Computed values

According to transition-state theory with Eckart tunneling on ωB97M-V//ωB97X-D3(BJ), MoBr₄ + AlH₃ → MoHBr₃ + AlH₂Br (gas-phase ligand exchange) (remark: not checked against measurements; in ωB97M-V at 300 °C it's limited by collisions, so only an upper bound; part of the path wasn't followed, so the barrier may be higher; overstated, as the saddle lies below the reactants) has a log10 of the high-pressure-limit rate constant (cm³ molecule⁻¹ s⁻¹) at 100 °C of -9.4, a log10 of the high-pressure-limit rate constant (cm³ molecule⁻¹ s⁻¹) at 200 °C of -9.3, a log10 of the high-pressure-limit rate constant (cm³ molecule⁻¹ s⁻¹) at 300 °C of -9.3 and a log10 of the high-pressure-limit rate constant (cm³ molecule⁻¹ s⁻¹) at 400 °C of -9.3. At the ωB97M-V//ωB97X-D3(BJ) level, an intermediate in the gas-phase ligand-exchange reaction TiI₄ + Al(CH₃)₂Cl → TiClI₃ + Al(CH₃)₂I (singlet, with both the old and the new bonds) (remark: not checked against measurements) shows a H_rel (298 K, separated reactants as zero) of -40.8 kJ/mol. According to PBEsol ΔSCF on r²SCAN+rVV10 geometries, a surface Zn atom (bonded to 3 O, and to Cl of the adsorbate; 1.7 Å below the adsorbate-free surface's top heavy atom) beside intact adsorbed Si2Cl6 on bare a-InGaZnO₄ (coverage 0.86 per nm²) (remark: its lab check passed, but had no case like this; one small patch, and a learned potential made the glass; at best metastable, as a reacted form is lower) has a Zn 2p3/2 binding energy shift relative to the substrate peak of 0.45 eV. At the r²SCAN + transition-state theory with a kT/h prefactor level, an O vacancy near the interface of orthorhombic Hf0.5Zr0.5O2(100) on amorphous Al2O3 (0.7 Å into the amorphous Al2O3 from interface 1, total charge +1, reaction: H in the O vacancy → the vacancy + H on a nearby anion) (remark: one path at one site in one model; not checked against measurements) shows a log10(k_forward [s⁻¹]), ZPE included, at 125 °C of -32.4, a log10(k_forward [s⁻¹]), ZPE included, at 400 °C of -13.7, a log10 of the ZPE-corrected reverse rate constant in s⁻¹ at 125 °C of 10.0 and a log10 of the ZPE-corrected reverse rate constant in s⁻¹ at 400 °C of 11.4. At the r²SCAN+rVV10 level, SiMe3(OH) adsorbed on hydroxylated monoclinic ZrO2(-111), with 4.5 bridging OH per nm² (coverage 0.75 per nm², intact) (remark: at best metastable, as a reacted form is lower in r2SCAN+rVV10; a bond of the surface opens) shows a net charge of the adsorbed species by Bader partitioning of 0.00 e and a ΔE_vac on adsorption of -0.20 eV. According to RPBE//rev-vdW-DF2, the reaction Ru(CH2CHCHCH2)(PhEt)* + O* → Ru(PhEt)* + CH2CHCHCH2O* on Ru(0001) (PhEt: ethylbenzene) (remark: this method puts whole depositions too far uphill) has a surface reaction energy ΔE, each adsorbate in its own cell of -0.46 eV. At the r2SCAN meta-GGA level, a-In-Ga-Zn-O (In:Ga:Zn = 3:2:1) containing an F_i defect (at a site where it rests at charge -1 as a fluoride ion, with F bonded to Ga at 1.93 Å, In at 2.29 Å, In at 2.58 Å, Fermi level at the conduction band minimum, against ½F2) (remark: a learned potential made the glass; not checked against measurements; one site in one model) shows a formation energy of the defect in the -1 charge state of -3.08 eV. According to ωB97M-V//ωB97X-D3(BJ), the gas-phase dissociative ionization e⁻ + TiCpCl → TiCl + Cp⁺ + 2 e⁻ (remark: not checked against measurements; unsure, as CCSD(T) disagrees) has a thermodynamic energy threshold E_thr at 0 K of 12.91 eV. At the DD-PBE0 level, amorphous indium gallium oxide (2:1 In:Ga) with one O replaced by N (at an O site originally bonded to Ga at 1.85 Å, In at 2.17 Å, In at 2.18 Å, Ga at 2.23 Å) (remark: a learned potential made the glass; not checked against measurements, and a related check on crystals missed; one site in one model) shows a reaction energy for filling the oxygen vacancy with ½N₂ (charge state 0 → -1, Fermi level at the CBM, negative if favorable) of -0.12 eV and a reaction energy for filling the oxygen vacancy with ½N₂ (charge state +2 → -1, Fermi level at the CBM, negative if favorable) of -0.11 eV. According to r²SCAN+rVV10, Hf₀.₅Zr₀.₅O₂:Si (polar orthorhombic, Pca2_1) with Si on 3.12% of cation sites and 1.56% of O sites vacant, the vacancies uncompensated (stress-free, one quasi-random Zr16Hf15SiO63 cell, single domain, axis 1 the long one and 3 along the polarization as counted from fluorite) (remark: not checked against measurements) has a piezoelectric coefficient e33 of -1.25 C m⁻², a piezoelectric coefficient e31 of -1.51 C m⁻², a piezoelectric coefficient e32 of -1.60 C m⁻², a piezoelectric coefficient e15 of -0.21 C m⁻² and a piezoelectric coefficient e24 of 0.68 C m⁻². At the r²SCAN+rVV10 level, germanium-doped Hf₀.₅Zr₀.₅O₂ in the polar Pca2_1 phase, Ge on 6.25% of cation sites ((001) film at +1% biaxial strain, one quasi-random Hf15Zr15Ge2O64 cell, single domain, axis 1 the long one and 3 along the polarization as counted from fluorite) shows an e33 (clamped-ion) of 0.54 C m⁻², a relaxed-ion minus clamped-ion piezoelectric constant e33 of -2.60 C m⁻² and a clamped-ion C33 of 436 GPa. At the rev-vdW-DF2 level, epitaxial V strained to the in-plane lattice of Co(0001) (remark: the same calculation in r2SCAN+rVV10 missed its lab check on wetting; the program warned about an electronic state) shows a monolayer binding energy per adatom, relative to atoms in vacuum, for the first ML (> 0 if bound) of 5.21 eV. According to rev-vdW-DF2//r²SCAN+rVV10, the reaction SiH3* → SiH2* + H* (further dissociation; following SiH4 → SiH3* + H*; the grafted Si is bonded to three W of the surface) on bare W(110) (1.13 nm² cell) (remark: not checked against measurements) has a reaction energy of -0.37 eV. At the harmonic transition-state theory on RPBE//rev-vdW-DF2 level, the bond-breaking step that turns adsorbed SiCl₂I into adsorbed SiCl₂ plus iodine adatom on Ni/Si-terminated NiSi(111) shows a base-10 logarithm of the forward reaction rate constant in s⁻¹ at 200 °C of 11.3, a base-10 logarithm of the forward reaction rate constant in s⁻¹ at 300 °C of 11.5, a base-10 logarithm of the forward reaction rate constant in s⁻¹ at 400 °C of 11.7 and a 300 °C reverse rate constant per site at unit coverages, log10(k/s⁻¹) of 5.1. According to r²SCAN + T-matrix and Boltzmann transport, the Ru_C defect in 4H-SiC (4H polytype, quasi-cubic (k) C site, neutral, 1e20 defects/cm³, averaged over directions) (remark: this method missed its lab check) has a kL (T = 200 K) of 222 W/m·K, a kL (T = 400 K) of 124 W/m·K and a kL (T = 600 K) of 89.1 W/m·K. At the HSE06-D3(BJ)//r²SCAN+rVV10 level, the reaction CH3* + H* → CH4(g) (recombinative desorption) at two neighbouring atoms of a step's edge (Si-CH3 and Ge-H) on stepped Si(001)-(2×1) with nonrebonded SB steps, H-terminated except at the reaction site (4.73 nm² cell) (remark: r2SCAN+rVV10 missed its lab check on barriers; a spin crossing wasn't calculated; a state with two lone dangling bonds may have a lower, spin-polarized form) shows an activation energy barrier (Ea) of 2.75 eV.